r2SCAN run on reduced-density amorphous InGaZnO4 (ρ = 5.24 g cm⁻³), O atom (bonded to 2 In and 2 Zn; 2.85 Å from the defect) at interstitial H (charge +1; as a hydroxyl; nearest metals Ga at 2.4 Å, In at 2.6 Å, Zn at 2.7 Å, Ga at 2.9 Å and Zn at 3.4 Å) (remark: such values missed their lab check; a learned potential made the glass) finished: C_Q (e²qQ/h) of ¹⁷O = -1.93 MHz, η (EFG) = 0.58
ωB97M-V with measured sublimation enthalpies run on the reaction Ru(hfac)2(CO)2(g) + 3 O2(g) + 10/3 NH3(g) → Ru(s) + 12 CO(g) + 5/3 N2(g) + 12 HF(g), hfac: hexafluoroacetylacetonate (remark: this method missed its lab check) finished: ΔH_298K for the reaction = -8.12 eV